Calculated properties

Within ωB97X-V, the transition state of the gas-phase reaction MoO2(acac)2 + cyclo[NHSiH2NHSiH2] → MoO2(NHSiH2NHSiH2OC(CH3)(CHC(O)(CH3)))(acac) (singlet path; second reactant: a molecular model of a silazane ring of two Si; surface modeled: silicon nitride; acac: acetylacetonate) (remark: another of the model's groups binds in the highest saddle, which may lie too low) is found to have a distance between the Mo and O atoms of the bond being broken of 2.06 Å, a MBO of the breaking Mo–O bond of 0.69, a distance between the Si and N atoms of the bond being broken of 1.97 Å, a MBO of the breaking Si–N bond of 0.69, a length of the developing molybdenum–nitrogen bond of 2.07 Å and a Mayer bond order of the developing molybdenum–nitrogen bond of 0.76.